hexagonal GaN (P63mc, #186), H occupying an interstitial site at the (11-20)-plane prismatic SF, fault vector 1/2[1-101], defect charge q = +1 by r2SCAN (remark: not checked against measurements) -> segregation energy at the lowest-energy site in the fault (negative = bound) -1.080 eV
gaseous BMe2I, name: iododimethylborane by ωB97X-D3(BJ) -> centre-to-ligand B–C distance 1.560 Å, distance between B and I 2.146 Å, C-B-C bond angle 124 deg, C–B–I angle 118 deg
Al-doped tetragonal (P42/nmc) HfO2 with Al on 12.5% of cation sites and compensating vacancies on 3.12% of O sites, fully relaxed Hf28Al4O62 supercell, one special quasi-random structure by LDA (remark: the same calculation in r2SCAN+rVV10 missed its lab check; the tetragonal cell is distorted, and is tetragonal only on average) -> mean static dielectric constant at fixed strain 26.4, lowest eigenvalue of the clamped static dielectric tensor 18.9, intermediate principal component of the static permittivity tensor (clamped) 25.2, largest principal static dielectric constant at fixed strain 35.1
GaAs (space group F-43m) doped with 6.9×10²⁰ cm⁻³ Si occupying 3.12% of the As sublattice, periodically doped with neutral impurities, r2SCAN cell parameters from before doping, excluding SOC by TASK on r2SCAN geometries (remark: the same calculation in HSE06 missed its lab check) -> calculated bandgap shift of the undoped host with the same number of holes and a uniform compensating background 0.009 eV, optical band gap widening (undoped host, same hole concentration, jellium background) 0.429 eV, m*_h,opt of the undoped host at matched carrier density with jellium compensation 0.402 mₑ, unscreened ħω_p (undoped host, same hole concentration in jellium) 1.54 eV
p-OSG (SiCOH) with 2 CH3 per 3 Si (cell composition Si27C18O45H54), reaction Si-CH3 + HCl → Si-Cl + CH4 of one molecule with one Si-CH3 bond, for one 1.84 Å Si–C bond selected for low product energy, attacked Si coordinated by 3 O and 1 C, leaving C by 3 H and 1 Si, at 110°, 111° and 111° to the breaking bond by r2SCAN+rVV10 (remark: this method missed its lab check on reaction energies; the glass is a bond-switching model) -> ΔG of reaction with the byproduct outgassed at 25 °C, 1 bar per gas -0.98 eV, ΔG of reaction with the byproduct outgassed at 400 °C, 1 bar per gas -0.94 eV, ΔG of reaction with the byproduct outgassed at 900 °C, 1 bar per gas -0.85 eV
tetragonal LaNiOP (P4/nmm, #129), after r2SCAN structural relaxation by r2SCAN -> product of bulk resistivity and electron mean free path for current along a, with constant mean free path 11.4 ×10⁻¹⁶ Ω m², c-axis ρ₀λ figure of merit in the constant-mean-free-path approximation 1770 ×10⁻¹⁶ Ω m², ρλ (constant λ, from direction-averaged σ) 17.1 ×10⁻¹⁶ Ω m²
B2 AlRh by r2SCAN (remark: not checked against measurements) -> Rh s contribution to the projected density of states at the Fermi level 3 %, PDOS_Rh-p(E_F)/ΣPDOS(E_F) 3 %, Rh d-state weight in the summed PDOS at E_F 65 %, Al s contribution to the projected density of states at the Fermi level 1 %, PDOS_Al-p(E_F)/ΣPDOS(E_F) 28 %
one Co atom on defect-free freestanding single-layer 1H-NbS2 by RPBE on rev-vdW-DF2 geometries (remark: not checked against measurements; assumes that the spin changes freely) -> energy barrier for passing through the monolayer from the landing site 2.15 eV
a-Si3N4 with 4.3 NH2/nm² and 4.3 NH/nm², etch step (*N)3SiF + HF(g) + H2O(g) → (*N)2SiF2 + *NH + H2O(g) (HF breaking the Si-N back bond, with H2O as the proton's relay), reacting Si: initial d(Si-F) = 1.61 Å, d(Si-N) = 1.74, 1.74, 1.75 Å, 1.74 Å bond broken, 1.16 nm² supercell by HSE06-D3(BJ)//r2SCAN+rVV10 (remark: one patch of a glass that a learned potential made; one site of one small amorphous model; the surface is metastable, as it has a lower form) -> calculated pre-reaction bandgap of the thin slab with surface states 4.51 eV, vacuum-referenced highest occupied eigenvalue of the slab prior to the step -5.37 eV, E_LUMO (slab, before reaction, vs. vacuum) -0.86 eV
gas-phase dissociative electron attachment e⁻ + SiMe3(OiPr) → SiMe2(OiPr) + CH3⁻ by ωB97M-V//ωB97X-D3(BJ) (remark: not checked against measurements) -> thermodynamic threshold energy at 0 K 4.01 eV
one H atom on pristine 2D SiO2 (freestanding hexagonal bilayer), at its deepest site by rev-vdW-DF2 on r2SCAN+rVV10 geometries -> magnetic moment from the integrated net spin density 1 μ_B
a-Ga-Zn-O (cation ratio Ga:Zn = 1:5), Zn atom (bonded to 4 O; 2.69 Å from the defect) at interstitial H (charge -1; as a hydroxyl; nearest metals Zn at 2.5 Å, Zn at 2.6 Å, Zn at 2.7 Å, Zn at 3.0 Å and Zn at 3.0 Å) by r2SCAN (remark: not checked against measurements; a learned potential made the glass; it may ionize in a larger cell; metals trap two of the electrons, and in HSE06 such forms are almost never as stable as charge +1; without the cell's charged background, about 0.2 eV higher per unit of positive charge; with the core hole its sign may differ) -> initial-state Zn 1s binding energy relative to the average for zinc in the defect-free film -0.34 eV, initial-state Zn 1s core-level binding energy shift relative to the same atom in the defect-free structure 0.21 eV
NH⁻ formation from gaseous HN3 by electron-induced ion-pair dissociation, leaving N2⁺, parent molecule: hydrazoic acid by B2GP-PLYP-D3(BJ)//ωB97X-D3(BJ) (remark: not checked against measurements) -> thermodynamic threshold energy at 0 K 16.01 eV
reaction Mo((CH3)3CN)2(N(CH3)2)* → Mo((CH3)3CN)(N(CH3)2)* + (CH3)3CN* on Mo(111) by RPBE//rev-vdW-DF2 -> barrier height from the adsorbed reactant to the transition state 0.20 eV
orthorhombic RhSi (Pnma, #62), freestanding 0.31 nm thick membrane with (010) surface orientation, made, at 300 K, for charge transport in the [100] direction in a slab of 2 atomic planes by PBEsol + non-self-consistent spin-orbit coupling on rescaled r2SCAN geometries (remark: not checked against measurements; very sensitive to the Fermi level) -> width-normalised Sharvin conductance G_Sh/W 1.68 G₀/nm, ballistic Landauer conductance per cross-sectional area G/A 0.424 ×10¹⁵ S/m², ballistic conductance per area normalized to the bulk value 3.59, relative conductivity σ/σ_bulk (constant-τ approximation, same τ for both) 7.08
gas-phase dissociation Pd(allyl)(OH) → Pd(allyl) + OH by ωB97M-V//ωB97X-D3(BJ) (remark: not checked against measurements; unsure, as CCSD(T) disagrees) -> bond dissociation energy D_0 3.23 eV
h-BN, boron on the nitrogen site (B_N), 0 charge state, lattice parameters fixed at experimental values by r2SCAN (remark: such values missed their lab check) -> initial-state chemical shift of the N 1s binding energy with respect to the defect-free host, averaged over 6 atoms located 2.6 Å from the center of the defect -0.15 eV, initial-state chemical shift of the N 1s binding energy with respect to the defect-free host, averaged over 2 atoms located 3.3 Å from the center of the defect 0.13 eV
epitaxial V film lattice-matched in plane to the bare TaC(100) substrate by r2SCAN+rVV10 (remark: this method missed its lab check on wetting) -> ΔE per atom for adding monolayer 1 from unstrained bulk metal (< 0 for wetting) 0.68 eV, per-atom energy of added monolayer 2 with the unstrained bulk metal as zero -0.45 eV, per-atom energy of added monolayer 3 with the unstrained bulk metal as zero -0.09 eV, first-monolayer wetting energy per unit area relative to the bulk metal (negative = wetting) 1.10 J/m2, −E_ads per atom for the first monolayer, relative to free atoms (positive = bound) 4.23 eV
InGaZnO4 (amorphous), Zn atom (bonded to 4 O; 2.99 Å from the defect) at interstitial H (charge +1; as a hydroxyl; nearest metals Zn at 2.4 Å, Zn at 2.5 Å, Zn at 2.5 Å, In at 2.7 Å and Ga at 2.9 Å) by LAK on r2SCAN geometries (remark: such values missed their lab check; a learned potential made the glass) -> ⁶⁷Zn quadrupolar coupling constant C_Q 25.5 MHz
gaseous RuCpEt(CO), name: carbonyl(cyclopentadienyl)(ethyl)ruthenium by ωB97M-V without VV10//ωB97X-D3(BJ) -> permanent dipole moment (PDM) 2.46 D
trigonal NTa2 (P-31m, #162), migration of the oxygen interstitial, highest-energy transition state of (001) in-plane migration, O neighboring 4 Ta by r2SCAN (remark: rough, from a coarse k-mesh) -> relaxation volume 7.0 Å³
intermediate minimum on the potential energy surface for the gas-phase ligand exchange WOF4 + AlH(CH3)2 → WH(O)F3 + Al(CH3)2F, singlet spin state, old bonds retained alongside the new by ωB97X-V -> aluminum–fluorine distance for the bond that the reaction forms 1.77 Å, MBO of the Al–F bond that forms in the reaction 0.69
the third intermediate in the aqueous cleavage of the Ge-O bond of Ge(OH)3-OSiH3 (a cluster model of SiGe's oxide) by NH3, 3 further explicit waters, etchant at 1 mol/L, associative path; at this point: adduct by B3LYP-D4/C-PCM -> length of the Ge–O bond to the leaving group 2.171 Å, Ge–N bond distance (new bond) 2.061 Å, entering group–reaction centre–leaving group bond angle 84 deg
gaseous InCl(OH), name: chloro(hydroxo)indium by binary-encounter-Bethe (BEB) theory on Hartree-Fock orbitals with an ωB97M-V threshold (remark: not checked against measurements) -> total electron impact ionisation cross-section at 70 eV 8.69 Å², total electron impact ionisation cross-section at 100 eV 8.60 Å², total electron impact ionisation cross-section at 200 eV 7.12 Å², total electron impact ionisation cross-section at 500 eV 4.38 Å², total electron impact ionisation cross-section at 1000 eV 2.72 Å²
NH2 adlayer on the Si-terminated Mo3Si (110) facet, 1.35 nm² surface supercell by optB88-vdW//rev-vdW-DF2 (remark: not checked against measurements; the surface itself rearranges; at best metastable in rev-vdW-DF2; a forced packing, past saturation) -> average formation energy per adsorbate at a coverage of 17.7 nm⁻², relative to gas-phase NH3 and H2 0.26 eV
reaction cyclo[C(CH(CH3)2)CHCH2C(CH3)CHCH]* → cymene* + H* on Ru(10-11), cymene: p-cymene by harmonic transition-state theory on r2SCAN+rVV10//rev-vdW-DF2 (remark: the same calculation in rev-vdW-DF2 missed its lab check on barriers; the saddle is mainly another motion than the bond's breaking) -> base-10 logarithm of the forward reaction rate constant in s⁻¹ at 200 °C 8.9, base-10 logarithm of the forward reaction rate constant in s⁻¹ at 300 °C 9.6, base-10 logarithm of the forward reaction rate constant in s⁻¹ at 400 °C 10.1, log10 k_b (s⁻¹ per site, unit coverages) at 300 °C 0.5
the gas-phase dissociation Si3Cl8 → SiCl3SiCl2SiCl2 + Cl, parent molecule: octachlorotrisilane by PBE0-D3(BJ)//ωB97X-D3(BJ) (remark: not checked against measurements) -> bond dissociation energy D_0 4.44 eV
amorphous indium gallium oxide (1:2 In:Ga) with one O replaced by F, O site with initial bond lengths O–Ga 1.90, 1.90, 1.97 Å and O–In 2.54 Å, Fermi level at the CBM, chemical potentials from ½F2 and ½O2 by r2SCAN (remark: a learned potential made the glass; not checked against measurements; one site in one model) -> formation energy in charge state +1 -0.19 eV
pristine NiSi(010) in the Pnma setting with b as the smallest lattice parameter, Cl atom (in Cl3Si; bonded to Si; one of 2 alike) of reacted SiCl4 (split into Cl3Si (on Ni and Si) and Cl (on Si)), θ = 0.89 nm⁻² by r2SCAN ΔSCF on r2SCAN+rVV10 geometries (remark: not checked against measurements; the thin slab distorts; the surface is metastable, as it has a lower form; other products may be lower) -> Cl 2p3/2 XPS chemical shift referenced to Cl bonded to Si in the free SiCl4 molecule after addition of the adsorbate-free surface's work function -2.35 eV, Cl 2p3/2 initial-state shift vs. Si-bound Cl in SiCl4(g), adsorbate-free surface work function added -0.32 eV, core-hole screening part of the Cl 2p3/2 CLS relative to Cl bonded to Si in an isolated SiCl4 molecule, with the pre-adsorption surface work function added to the binding energy -2.03 eV
pair of neutral Sb and W atoms in vacuum, lowest-energy electronic solution found, head-on encounter, energy as E_CM by scalar-relativistic CCSD(T) (remark: not checked against measurements; lacks spin-orbit coupling, which matters here) -> minimum approach distance at an energy of 1 eV 1.993 Å, minimum approach distance at an energy of 3 eV 1.916 Å, minimum approach distance at an energy of 10 eV 1.757 Å, minimum approach distance at an energy of 30 eV 1.540 Å, minimum approach distance at an energy of 100 eV 1.253 Å
amorphous HfO2 with a surface OH density of 6.7 nm⁻², surface O atom (bonded to H and 2 Hf, and to Hf of the adsorbate; donating an H bond to O; 2.6 Å below the adsorbate-free surface's top heavy atom) beside intact adsorbed Hf(OMe)4, θ = 0.84 nm⁻² by PBEsol ΔSCF on r2SCAN+rVV10 geometries (remark: its lab check passed, but had no case like this; one small patch, and a learned potential made the glass) -> BE(O 1s) relative to E_vac of the surface prior to adsorption (single-line experimental calibration) 535.73 eV, E_B(O 1s) − E_B(substrate O 1s) 1.22 eV
second saddle point on the pathway for aqueous-phase Si–N cleavage by HCl in a SiF3–NHSiH3 cluster representing silicon nitride, 3 further explicit waters, etchant at 1 mol/L, its parts already together, associative path; at this point: 2 H transfers by B3LYP-D4/C-PCM -> length of the Si–N bond to the leaving group 1.771 Å, absolute value of the imaginary frequency 912 cm^-1